Computed values

| formula | space group | theory | result |
|---|---|---|---|
| Y<sub>2</sub>IrPdIn<sub>4</sub> | #38 | DFT (r2SCAN) | L* value 76; a* 3; CIELAB b* (+ yellow, − blue) 3; C* value in CIELAB color space 4 |
| CsCaUBr<sub>6</sub> | #163 | hybrid DFT (HSE06) | calculated E<sub>gap</sub> 3.33 eV |